DFT results

According to r²SCAN on r²SCAN+rVV10 geometries, a surface Ir atom (bonded to 9 Ir, and to O of the adsorbate; level with the adsorbate-free surface's top heavy atom) beside intact adsorbed WOCl4 on clean Ir(111) surface (adsorbate coverage of 0.98 per nm²) (remark: partly dissociated, with a bond stretched by over 18%; at best metastable, as a reacted form is lower) has a Bader charge on Ir in the ground state of 0.13 e and a net Bader charge of the core-ionized iridium atom, core-hole charge included of -0.03 e.